Computed values

* Zr4AgAuC2 (space group Amm2): r2SCAN C_abs/V of a small sphere in water (400–700 nm) 17 μm²/μm³, C_abs/V of a small sphere in water (700–1350 nm) 6.2 μm²/μm³
* magnesium gallium nitride Mg6Ga2N (space group Fm-3m, No. 225): r2SCAN C_abs/V of a small sphere in water (400–700 nm) 15 μm²/μm³, C_abs/V of a small sphere in water (700–1350 nm) 6.1 μm²/μm³
* cobalt manganese germanide Co2MnGe (space group P4/mmm, No. 123): r2SCAN C_abs/V of a small sphere in water (400–700 nm) 9.4 μm²/μm³, C_abs/V of a small sphere in water (700–1350 nm) 5.0 μm²/μm³
* Co-Ni-Cu compound Co2Ni4Cu (space group R-3m, No. 166): r2SCAN C_abs/V of a small sphere in water (400–700 nm) 14 μm²/μm³, C_abs/V of a small sphere in water (700–1350 nm) 3.4 μm²/μm³
* Ta2Pd8Al (space group Immm): r2SCAN C_abs/V of a small sphere in water (400–700 nm) 8.8 μm²/μm³, C_abs/V of a small sphere in water (700–1350 nm) 3.8 μm²/μm³
* strontium cobalt palladium nitride Sr2CoPdN (space group P4/mmm, No. 123): r2SCAN C_abs/V of a small sphere in water (400–700 nm) 19 μm²/μm³, C_abs/V of a small sphere in water (700–1350 nm) 6.0 μm²/μm³
* titanium molybdenum nitride TiMoN2 (space group P4/mmm, No. 123): r2SCAN C_abs/V of a small sphere in water (400–700 nm) 29 μm²/μm³, C_abs/V of a small sphere in water (700–1350 nm) 2.3 μm²/μm³
* Zr5Ru4Ir (space group P4/mmm): r2SCAN C_abs/V of a small sphere in water (400–700 nm) 11 μm²/μm³, C_abs/V of a small sphere in water (700–1350 nm) 5.2 μm²/μm³
* Sr-Rh compound Sr2Rh3 (space group Cmce, No. 64): r2SCAN C_abs/V of a small sphere in water (400–700 nm) 15 μm²/μm³, C_abs/V of a small sphere in water (700–1350 nm) 4.1 μm²/μm³
* strontium copper gold antimonide Sr2CuAuSb2 (space group P-6m2, No. 187): r2SCAN+rVV10 C_abs/V of a small sphere in water (400–700 nm) 13 μm²/μm³, C_abs/V of a small sphere in water (700–1350 nm) 1.2 μm²/μm³
* Mg6Cu16Si7-type Ta6Ni16Ge7: r2SCAN C_abs/V of a small sphere in water (400–700 nm) 14 μm²/μm³, C_abs/V of a small sphere in water (700–1350 nm) 4.9 μm²/μm³
* Sc-Mg-Au-In compound Sc2MgAu4In (space group R-3m, No. 166): r2SCAN C_abs/V of a small sphere in water (400–700 nm) 23 μm²/μm³, C_abs/V of a small sphere in water (700–1350 nm) 4.7 μm²/μm³
* Sr3Pd4In4 (space group I-43m): r2SCAN C_abs/V of a small sphere in water (400–700 nm) 31 μm²/μm³, C_abs/V of a small sphere in water (700–1350 nm) 5.0 μm²/μm³
* Ti-Nb-Sn compound Ti5NbSn2 (space group P-4m2, No. 115): r2SCAN C_abs/V of a small sphere in water (400–700 nm) 15 μm²/μm³, C_abs/V of a small sphere in water (700–1350 nm) 4.7 μm²/μm³
* La-Zn compound LaZn7 (space group Immm, No. 71): r2SCAN C_abs/V of a small sphere in water (400–700 nm) 16 μm²/μm³, C_abs/V of a small sphere in water (700–1350 nm) 4.2 μm²/μm³
* La-Zn-In-Al compound La4Zn2InAl (space group R-3m, No. 166): r2SCAN C_abs/V of a small sphere in water (400–700 nm) 16 μm²/μm³, C_abs/V of a small sphere in water (700–1350 nm) 4.4 μm²/μm³
* Au-Pb compound AuPb3 (space group I-42m, No. 121): r2SCAN C_abs/V of a small sphere in water (400–700 nm) 9.8 μm²/μm³, C_abs/V of a small sphere in water (700–1350 nm) 2.4 μm²/μm³
* strontium calcium silicide SrCa2Si6 (space group C2/m, No. 12): r2SCAN C_abs/V of a small sphere in water (400–700 nm) 8.9 μm²/μm³, C_abs/V of a small sphere in water (700–1350 nm) 2.6 μm²/μm³
* AgAuZn14 (space group Amm2): r2SCAN C_abs/V of a small sphere in water (400–700 nm) 5.0 μm²/μm³, C_abs/V of a small sphere in water (700–1350 nm) 2.0 μm²/μm³
* Sc8Ge3PSe4 (space group R-3m, No. 166): r2SCAN C_abs/V of a small sphere in water (400–700 nm) 16 μm²/μm³, C_abs/V of a small sphere in water (700–1350 nm) 5.1 μm²/μm³
* Y-Pd-Pt compound Y4Pd6Pt7 (space group Im-3m, No. 229): r2SCAN C_abs/V of a small sphere in water (400–700 nm) 11 μm²/μm³, C_abs/V of a small sphere in water (700–1350 nm) 3.2 μm²/μm³
* Y3Ni2AuIn3 (space group P-62m): r2SCAN C_abs/V of a small sphere in water (400–700 nm) 16 μm²/μm³, C_abs/V of a small sphere in water (700–1350 nm) 4.9 μm²/μm³
* Li-Rh-Ga compound Li2RhGa (space group F-43m, No. 216): r2SCAN C_abs/V of a small sphere in water (400–700 nm) 24 μm²/μm³, C_abs/V of a small sphere in water (700–1350 nm) 4.7 μm²/μm³
* Ba2MgIn4Al3 (space group P-4m2): r2SCAN C_abs/V of a small sphere in water (400–700 nm) 12 μm²/μm³, C_abs/V of a small sphere in water (700–1350 nm) 5.0 μm²/μm³
* strontium gallium germanide Sr3Ga4Ge4 (space group C2/m, No. 12): r2SCAN C_abs/V of a small sphere in water (400–700 nm) 13 μm²/μm³, C_abs/V of a small sphere in water (700–1350 nm) 5.6 μm²/μm³
* Ca2Rh5GeSi2 (space group P4/mbm, No. 127): r2SCAN C_abs/V of a small sphere in water (400–700 nm) 18 μm²/μm³, C_abs/V of a small sphere in water (700–1350 nm) 4.7 μm²/μm³
* TiVCP (space group P-3m1, No. 164): r2SCAN C_abs/V of a small sphere in water (400–700 nm) 14 μm²/μm³, C_abs/V of a small sphere in water (700–1350 nm) 4.8 μm²/μm³
* Ca2Pd6BAs (space group Pmmn, No. 59): r2SCAN C_abs/V of a small sphere in water (400–700 nm) 24 μm²/μm³, C_abs/V of a small sphere in water (700–1350 nm) 7.2 μm²/μm³
* Ba-Mg-In compound BaMgIn3 (space group I4mm, No. 107): r2SCAN C_abs/V of a small sphere in water (400–700 nm) 13 μm²/μm³, C_abs/V of a small sphere in water (700–1350 nm) 4.5 μm²/μm³
* platinum rhodium telluride PtRhTe6 (space group R-3, No. 148): r2SCAN+rVV10 C_abs/V of a small sphere in water (400–700 nm) 11 μm²/μm³, C_abs/V of a small sphere in water (700–1350 nm) 3.3 μm²/μm³
* NbCoRhZn (space group F-43m): r2SCAN C_abs/V of a small sphere in water (400–700 nm) 7.5 μm²/μm³, C_abs/V of a small sphere in water (700–1350 nm) 3.4 μm²/μm³
* VRu2Rh5 (space group Fmm2): r2SCAN C_abs/V of a small sphere in water (400–700 nm) 6.3 μm²/μm³, C_abs/V of a small sphere in water (700–1350 nm) 2.1 μm²/μm³